{"formula": "ZnMg2S2Se", "sg": "No. 36", "xc": "HSE06", "V/N [Å^3/atom]": 22.9}
{"formula": "PdPt3Ge2 (palladium platinum germanide)", "sg": "No. 26", "xc": "r²SCAN+rVV10", "V/N [Å^3/atom]": 15.4}
{"formula": "AuCuS4 (gold copper sulfide)", "sg": "No. 13", "xc": "PBEsol", "V/N [Å^3/atom]": 18.2}
{"formula": "CuRh5Al9", "sg": "R3", "xc": "PET-OMat-S (machine-learned potential)", "V/N [Å^3/atom]": 15.6}
{"formula": "Ba3CaAg4Se2Te2F4", "sg": "I4mm", "xc": "HSE06", "V/N [Å^3/atom]": 23.0}
{"formula": "ZrNbVGe6", "sg": "P2", "xc": "PBEsol", "V/N [Å^3/atom]": 15.9}
{"formula": "Zn2Ge2Sb3As", "sg": "No. 5", "xc": "HSE06", "V/N [Å^3/atom]": 27.0}
{"formula": "Ta3MoSi2 (tantalum molybdenum silicide)", "sg": "No. 42", "xc": "PET-OMat-S (machine-learned potential)", "V/N [Å^3/atom]": 15.9}
{"formula": "Th2NAsO", "sg": "No. 10", "xc": "SevenNet-l3i5 (machine-learned potential)", "V/N [Å^3/atom]": 20.0}
{"formula": "YScC3N6", "sg": "Cm", "xc": "r2SCAN", "V/N [Å^3/atom]": 11.9}
{"formula": "intermetallic Sc6IrCo5", "sg": "No. 65", "xc": "PBEsol", "V/N [Å^3/atom]": 14.8}
{"formula": "Hf2O (hafnium oxide)", "sg": "No. 58", "xc": "PBEsol", "V/N [Å^3/atom]": 14.9}